Formula, Space group, Functional, E_f [eV per atom]
Nb₅Sn₂Ge, "I4/mcm, #140", r²SCAN, -0.32
Y₆AgGa₅, "Cmmm, #65", r²SCAN, -0.61